Calculated properties

| compound | symmetry | case | theory | energy relative to the Pmma structure [meV/atom] |
|---|---|---|---|---|
| zinc-blende Si0.5Ge0.5 | F-43m | - | GFN1-xTB (tight binding) | 14.71 |
| MnCrTe2 | Pmma | Pmc2₁ symmetry before relaxation | r2SCAN meta-GGA | 0.000 |